Simulation summary

Si3CSn2 [P3m1], bismuth on the silicon site (Bi_Si) (next to 1 Si and 3 Sn), 1 in 12 by DFT (LDA) => N(E) within ~0.4 eV of EF 0.212 states/eV per atom
AuZr2Se4 [Fd-3m] by MACE-MPA-0 (machine-learned potential) => Hill shear modulus 13.53 GPa, VRH Young's modulus 38.22 GPa, elastic tensor component C11 84.58 GPa, elastic tensor component C12 66.42 GPa, elastic tensor component C44 17.68 GPa, ω_max(Γ) of the simulation cell 226.6 cm^-1
orthorhombic PtSi [Pnma], palladium on the platinum site (Pd_Pt), 1 in 16 by DFT (LDA) (remark: doubtful: it includes the strain energy of another functional's geometry) => substitution energy 0.15 eV
RuWO4 [Cmmm] by DFT-PBE => E_f -1.49 eV per atom